DFT results

At the MACE-MPA-0 (machine-learned potential) level, the monoclinic CaBa₂B₂O₆(100) surface [C2/m] (4.2 Å film) shows a specific surface energy of 0.96 J m-2.